compound & symmetry & functional & result \\
\hline
Sc$_{2}$Au$_{4}$ZnIn & R-3m, No. 166 & DFT-r2SCAN & quadrupole coupling size (Zn) 3.92 MHz; highest NQR line (Zn) 1.18 MHz; field gradient Vzz (In) 0.77 ×10²¹ V/m²; field gradient's asymmetry (In) 0.00; quadrupole coupling size (In) 14.4 MHz; highest NQR line (In) 2.40 MHz \\
La$_{2}$Rh$_{4}$Bi$_{3}$Sb & P-4m2, No. 115 & DFT-r2SCAN & quadrupole coupling size (Sb) 159 MHz; highest NQR line (Sb) 47.7 MHz \\
KBeInF6 & P21/m & DFT-r2SCAN & quadrupole coupling size (Be) 0.215 MHz; highest NQR line (Be) 0.124 MHz; field gradient Vzz (In) 5.06 ×10²¹ V/m²; field gradient's asymmetry (In) 0.81; quadrupole coupling size (In) 94.4 MHz; highest NQR line (In) 14.9 MHz \\
MgAlO(PO$_{4}$) & P2$_{1}$/c, No. 14 & DFT-r2SCAN & quadrupole coupling size (Al) 5.45 MHz; highest NQR line (Al) 1.55 MHz; field gradient Vzz (P) 1.36 ×10²¹ V/m²; field gradient's asymmetry (P) 0.10 \\
LaPd$_{5}$Sb$_{2}$ & Immm, No. 71 & DFT-r2SCAN & quadrupole coupling size (Sb) 158 MHz; highest NQR line (Sb) 42.7 MHz \\
CaPdTe & P6$_{3}$mc, No. 186 & DFT-r2SCAN & quadrupole coupling size (Pd) 194 MHz; highest NQR line (Pd) 58.3 MHz; field gradient Vzz (Te) -16.9 ×10²¹ V/m²; field gradient's asymmetry (Te) 0.00 \\
RbLiCd$_{3}$O$_{4}$ & Cm, No. 8 & DFT-r2SCAN & quadrupole coupling size (Li) 0.124 MHz; highest NQR line (Li) 0.071 MHz \\
Sr$_{3}$ScTi$_{2}$O$_{9}$ & P-3m1, No. 164 & DFT-r2SCAN & quadrupole coupling size (Ti) 1.65 MHz; highest NQR line (Ti) 0.354 MHz \\
BaPdPtSn2 & I-4m2 & DFT-r2SCAN & quadrupole coupling size (Pd) 41.1 MHz; highest NQR line (Pd) 12.3 MHz; field gradient Vzz (Sn) 11.7 ×10²¹ V/m²; field gradient's asymmetry (Sn) 0.26 \\
Ta$_{2}$NbAu$_{2}$ & I4/mmm, No. 139 & DFT-r2SCAN & quadrupole coupling size (Nb) 54.3 MHz; highest NQR line (Nb) 9.04 MHz \\
LaScSi & P4/nmm, No. 129 & DFT-r2SCAN & quadrupole coupling size (Sc) 3.55 MHz; highest NQR line (Sc) 0.761 MHz; field gradient Vzz (Si) 0.36 ×10²¹ V/m²; field gradient's asymmetry (Si) 0.00 \\
Ti2Ni2Cu3 & C2/m & DFT-r2SCAN & quadrupole coupling size (Ni) 10.5 MHz; highest NQR line (Ni) 6.03 MHz \\
BaMg$_{3}$Ga & P2$_{1}$/m, No. 11 & DFT-r2SCAN & quadrupole coupling size (Ga) 11.0 MHz; highest NQR line (Ga) 5.99 MHz \\
HfZr$_{3}$Sb$_{2}$ & P-4m2, No. 115 & DFT-r2SCAN & quadrupole coupling size (Sb) 27.7 MHz; highest NQR line (Sb) 7.62 MHz \\
Ba2CaIn2As4 & C2/m & r²SCAN+rVV10 & quadrupole coupling size (Ca) 4.03 MHz; highest NQR line (Ca) 0.864 MHz; field gradient Vzz (In) -9.36 ×10²¹ V/m²; field gradient's asymmetry (In) 0.89; quadrupole coupling size (In) 175 MHz; highest NQR line (In) 27.2 MHz \\
Sr3La & P63/mmc & DFT-r2SCAN & quadrupole coupling size (La) 10.2 MHz; highest NQR line (La) 2.19 MHz \\
ScMn$_{2}$BC & Cmcm, No. 63 & DFT-r2SCAN & quadrupole coupling size (Mn) 29.7 MHz; highest NQR line (Mn) 8.57 MHz; field gradient Vzz (B) 0.82 ×10²¹ V/m²; field gradient's asymmetry (B) 0.31; quadrupole coupling size (B) 0.809 MHz; highest NQR line (B) 0.411 MHz \\
C$_{33}$H$_{34}$BLiN$_{2}$O$_{6}$ & P1, No. 1 & r²SCAN+rVV10 & quadrupole coupling size (B) 1.34 MHz; highest NQR line (B) 0.683 MHz \\
SrSn$_{6}$Bi$_{2}$ & C2/m, No. 12 & r²SCAN+rVV10 & quadrupole coupling size (Bi) 319 MHz; highest NQR line (Bi) 50.9 MHz \\
BaPtAuBiSb & P2$_{1}$/m, No. 11 & r²SCAN+rVV10 & quadrupole coupling size (Bi) 320 MHz; highest NQR line (Bi) 53.3 MHz; field gradient Vzz (Sb) -3.48 ×10²¹ V/m²; field gradient's asymmetry (Sb) 0.02; quadrupole coupling size (Sb) 45.7 MHz; highest NQR line (Sb) 13.7 MHz \\
Sc$_{2}$ZrNiCu$_{2}$Ga$_{3}$ & Amm2, No. 38 & DFT-r2SCAN & quadrupole coupling size (Zr) 11.0 MHz; highest NQR line (Zr) 3.11 MHz; field gradient Vzz (Ni) 3.02 ×10²¹ V/m²; field gradient's asymmetry (Ni) 0.20; quadrupole coupling size (Ni) 11.8 MHz; highest NQR line (Ni) 5.95 MHz \\
BaMgGa2Si & Imm2 & DFT-r2SCAN & quadrupole coupling size (Mg) 4.72 MHz; highest NQR line (Mg) 1.41 MHz; field gradient Vzz (Si) -4.97 ×10²¹ V/m²; field gradient's asymmetry (Si) 0.34 \\
Li$_{2}$Al(CO$_{3}$)(PO$_{4}$) & P2$_{1}$/m, No. 11 & DFT-r2SCAN & quadrupole coupling size (Al) 2.62 MHz; highest NQR line (Al) 0.782 MHz; field gradient Vzz (C) 3.14 ×10²¹ V/m²; field gradient's asymmetry (C) 0.28; field gradient Vzz (P) -1.35 ×10²¹ V/m²; field gradient's asymmetry (P) 0.60 \\
NaLiSeO$_{4}$ & I-4, No. 82 & DFT-r2SCAN & quadrupole coupling size (O) 10.5 MHz; highest NQR line (O) 3.15 MHz \\
Mg$_{3}$Ni$_{6}$Ga$_{2}$ & Im-3m, No. 229 & DFT-r2SCAN & quadrupole coupling size (Ni) 10.0 MHz; highest NQR line (Ni) 5.59 MHz; field gradient Vzz (Ga) 13.8 ×10²¹ V/m²; field gradient's asymmetry (Ga) 0.00; quadrupole coupling size (Ga) 57.0 MHz; highest NQR line (Ga) 28.5 MHz \\
Mg$_{4}$Pd$_{2}$InGa & P-6m2, No. 187 & DFT-r2SCAN & quadrupole coupling size (Ga) 53.3 MHz; highest NQR line (Ga) 26.7 MHz \\
Ba$_{2}$LaBiO$_{6}$ & P2$_{1}$/c, No. 14 & DFT-r2SCAN & quadrupole coupling size (La) 12.6 MHz; highest NQR line (La) 2.51 MHz; field gradient Vzz (Bi) 1.71 ×10²¹ V/m²; field gradient's asymmetry (Bi) 0.92; quadrupole coupling size (Bi) 17.4 MHz; highest NQR line (Bi) 2.69 MHz \\
Ca$_{2}$Ge$_{2}$Bi & Cmmm, No. 65 & r²SCAN+rVV10 & quadrupole coupling size (Ge) 49.6 MHz; highest NQR line (Ge) 8.24 MHz; field gradient Vzz (Bi) 87.8 ×10²¹ V/m²; field gradient's asymmetry (Bi) 0.32; quadrupole coupling size (Bi) 896 MHz; highest NQR line (Bi) 148 MHz \\
BiCu$_{2}$F$_{8}$ & I222, No. 23 & r²SCAN+U & quadrupole coupling size (Cu) 103 MHz; highest NQR line (Cu) 51.7 MHz \\
SrRu$_{2}$Ge$_{3}$ & Cmcm, No. 63 & DFT-r2SCAN & quadrupole coupling size (Ru) 55.6 MHz; highest NQR line (Ru) 15.3 MHz \\
SrMnN$_{3}$ & Cmcm, No. 63 & DFT-r2SCAN & quadrupole coupling size (Mn) 15.6 MHz; highest NQR line (Mn) 4.49 MHz \\
Nb2CoB2 & P4/mbm & DFT-r2SCAN & quadrupole coupling size (Co) 5.26 MHz; highest NQR line (Co) 1.13 MHz; field gradient Vzz (B) 0.31 ×10²¹ V/m²; field gradient's asymmetry (B) 0.94; quadrupole coupling size (B) 0.307 MHz; highest NQR line (B) 0.174 MHz \\